Computed values

Cd3Ga2HfO8 (space group Cm), neutral oxygen-site vacancy (site 4 of 8), 28-atom cell, from the pure elements | MACE-MPA-0+D3(BJ) (machine-learned potential) | formation energy E_f 2.8 eV
Ca2Ni3ZnSi4 (space group P-4m2), neutral silicon-site vacancy (site 2 of 3), 30-atom cell, from the pure elements | SevenNet-0 (machine-learned potential) | formation energy E_f 1.7 eV
Hf8C3N2 (space group C2/m), neutral hafnium-site vacancy (next to 3 C and 1 N), 26-atom cell, from the pure elements | PET-OMAD-S (machine-learned potential) | formation energy E_f 5.0 eV
CaH2CdO2Cl2 (space group P3m1), neutral calcium-on-cadmium antisite defect, 32-atom cell, from the pure elements | HSE06 | formation energy E_f -4.2 eV